| formula | system | theory | remark | quadrupole coupling C_Q of ²H [MHz] | field-gradient asymmetry η |
|---|---|---|---|---|---|
| amorphous In-Ga-O with In:Ga = 2:1 | H atom (neighbours In at 1.77 Å (which has 5 O); nearest O at 2.49 and 2.65 Å) at interstitial H (charge -1; as H on metal; nearest metals In at 1.8 Å, Ga at 2.5 Å, Ga at 2.8 Å, Ga at 2.9 Å and Ga at 3.0 Å) | r2SCAN | such values missed their lab check, which had only other elements; a learned potential made the glass; usually not the lowest form at this charge; includes a lasting rearrangement of the glass | 0.055 | 0.11 |
| amorphous In-Ga-Zn-O (In:Ga:Zn = 5:1:3) | H atom (neighbours In at 1.81 Å (which has 4 O), In at 1.90 Å (5 O); nearest O at 2.51 and 2.59 Å) at interstitial H (charge -1; as H on metal; nearest metals In at 1.8 Å, In at 1.9 Å, Zn at 2.7 Å, Zn at 3.4 Å and In at 3.4 Å) | HSE06 on r²SCAN geometries | such values missed their lab check, which had only other elements; a learned potential made the glass; usually not the lowest form at this charge; includes a lasting rearrangement of the glass | 0.073 | 0.13 |